{"compound": "HoTl intermetallic", "space_group": "Pm-3m", "method": "PBEsol, quasi-harmonic to first order", "PBEsol mean coefficient of linear thermal expansion (CLTE) between 300 and 1000 K [ppm/K]": 17.0, "αL (directional mean, 300 K, PBEsol) [ppm/K]": 16.6, "mode-averaged Grüneisen parameter at room temperature calculated with the PBEsol functional": 1.93}
{"compound": "NH4AgCl4", "space_group": "P-4", "method": "r2SCAN+rVV10", "E_form [eV atom⁻¹]": -0.57}
{"compound": "silver magnesium scandium iodide AgMgScI6", "space_group": "R3", "method": "r2SCAN+rVV10, averaged at 300 K", "mean hole effective mass mh* [m₀]": 3.02}
{"compound": "KNi2S3", "space_group": "R-3m", "method": "r2SCAN, of the electrons alone, at long wavelengths", "birefringence": 1.604}
{"compound": "lithium manganese antimonide LiMnSb", "space_group": "P4/nmm", "method": "DFT-r2SCAN", "conduction-band effective mass [m₀]": 1.46}
{"compound": "calcium tin telluride Ca2Sn3Te5", "space_group": "I4/mmm", "method": "r2SCAN+rVV10", "mean atomic volume [Å³ per atom]": 32.0}
{"compound": "hafnium tantalum carbide HfTa4C5", "space_group": "I4/mmm", "method": "DFT-r2SCAN", "E_form [eV atom⁻¹]": -0.77}
{"compound": "Cs3(NO3)I2", "space_group": "P321", "method": "r2SCAN+rVV10", "calculated direct gap Eg^dir [eV]": 3.46}
{"compound": "KMn2SbSe", "space_group": "C2/m", "method": "r2SCAN+rVV10", "energy separation between the highest and second-highest valence bands at the VBM k-point [eV]": 0.71, "smallest splitting between the lowest and next conduction bands near the conduction band minimum [eV]": 0.06, "minimum VB1–VB2 splitting over states near the VBM [eV]": 0.30}
{"compound": "TlBr3", "space_group": "R-3m", "method": "r2SCAN+rVV10", "net magnetic moment μ [μB/atom]": 0.00}
{"compound": "cesium tin chloride CsSnCl3", "space_group": "R3c", "observed": "CsSnCl3 (monoclinic, P21/c): density 3.46 g/cm³ (single crystal, X-ray density)", "method": "DFT-r2SCAN", "ρ_calc [g/cm^3]": 3.36, "cohesive energy Ec [eV atom⁻¹]": 3.22}
{"compound": "thallium silver selenide TlAgSe", "space_group": "Pnma", "method": "r2SCAN+rVV10", "calculated direct gap Eg^dir [eV]": 0.89}
{"compound": "cesium bismuth rhenium oxide Cs2BiReO6", "space_group": "R3", "method": "HSE06, on the structure from r2SCAN", "high-frequency dielectric constant (HSE06)": 3.21}
{"compound": "strontium yttrium sulfide SrYS2", "space_group": "R-3m", "method": "r2SCAN, for the best-conducting or the mean polarisation", "energy ħω_pl of the lowest plasma resonance (highest-conductivity or mean polarisation) [eV]": 2.17}
{"compound": "lanthanum platinum oxide La2PtO2", "space_group": "P-3m1", "method": "DFT-r2SCAN", "mean atomic volume [Å³ per atom]": 20.2}
{"compound": "ordered Rb0.5Na0.5Se", "space_group": "P63/mmc", "method": "an independent-particle absorption spectrum (r2SCAN+rVV10, shifted to HSE06's gap)", "ion-clamped dielectric constant within the independent-particle approximation (IPA)": 3.80, "independent-particle birefringence Δn in the long-wavelength limit": 0.337, "zero-frequency IPA refractive index n(0)": 1.95, "polarization anisotropy of the absorption onset [eV]": 0.49, "calculated optical absorption edge minus bandgap [eV]": 0.03}
{"compound": "double perovskite Ba2LuSbO6", "method": "a fit to the RPA's screening (on r2SCAN's bands)", "range-separation parameter [Å⁻¹]": 1.45}
{"compound": "K2SrZnBi2 intermetallic", "space_group": "I-4m2", "method": "DFT-HSE06", "E_form [eV atom⁻¹]": -0.38}
{"compound": "scandium tantalum carbide Sc3TaC2", "space_group": "R-3m", "method": "DFT-r2SCAN", "calculated E_gap [eV]": 0.00}
{"compound": "vanadium cobalt boride VCoB3", "space_group": "Cmcm", "method": "DFT-r2SCAN", "E_form [eV atom⁻¹]": -0.60}
{"compound": "radium bismuth tantalum oxide Ra2BiTaO6", "space_group": "I4/m", "method": "DFT-r2SCAN", "E_form [eV atom⁻¹]": -2.71}
{"compound": "CsCl-type ThTe", "method": "linear response in PBEsol", "EPC constant λ": 0.11}
{"compound": "cesium bismuth zirconium oxide Cs2Bi2ZrO6", "space_group": "R-3", "method": "DFT-r2SCAN", "E_form [eV atom⁻¹]": -2.00}
{"compound": "Ni3CuZn4", "space_group": "I4/mmm", "method": "DFT-r2SCAN", "net magnetic moment μ [μB/atom]": 0.00}